Simulation summary

- ScIn2GaO6 (space group R3, #146), biaxial ε_∥ = +2%, (0001) plane: PBE strain perpendicular to the (0001) plane -1.769 %
- SnGeSTe (space group R3m, #160), biaxial ε_∥ = -1.2%, (0001) plane: PBEsol strain perpendicular to the (0001) plane 1.351 %
- TiCoNiSi3 (space group R3m, #160), biaxial ε_∥ = -1%, (0001) plane: PBE strain perpendicular to the (0001) plane 0.904 %
- SnGe6Pb (space group P3m1, #156), biaxial ε_∥ = +2.25%, (0001) plane: LDA strain perpendicular to the (0001) plane -1.235 %
- LaAlH6 (space group R-3m, #166), biaxial ε_∥ = +0.5%, (0001) plane: PBEsol strain perpendicular to the (0001) plane -0.068 %
- Ti2AlN (space group P63/mmc), -1% biaxial strain in the (0001) plane: PBEsol strain perpendicular to the (0001) plane 0.618 %
- ferroelectric LiNbO3 (space group R3c, #161), biaxial ε_∥ = -1.5%, (0001) plane: PBE strain perpendicular to the (0001) plane 0.869 %
- In3GaSe3S (space group P3m1, #156), biaxial ε_∥ = +1.5%, (0001) plane: PBE+D3(BJ) strain perpendicular to the (0001) plane -0.983 %